DFT-r2SCAN run on strontianite (SrCO3) (Pnma), (100) surface finished: surface formation energy = 0.59 J/m²